DFT results

Crystal; Theory; Remark; Result
loss of one Cl atom from adsorbed MoOCl4 to the Mo(110) surface, leaving MoOCl3* and Cl*; rev-vdW-DF2; "the saddle has no imaginary mode on a rigid slab; it probably has a faster way to split; the saddle is mainly another motion than the bond's breaking"; "Mo-Cl separation at the saddle point for the dissociating bond 2.58 Å; net adsorbate charge at the transition state from Bader analysis -2.28 e; ZPE(TS) − ZPE(reactant state) 0.00 eV"
dissociation of Mo(HCl)(NH2)Cl3* into Mo(NH2)Cl3* and HCl* on Mo/N-terminated β-Mo2N(001); rev-vdW-DF2; -; "Mo-Cl separation at the saddle point for the dissociating bond 4.04 Å; transition-state imaginary-mode wavenumber with immobile slab atoms, sign dropped 19 cm⁻¹; net adsorbate charge at the transition state from Bader analysis -1.13 e; ZPE(TS) − ZPE(reactant state) -0.01 eV"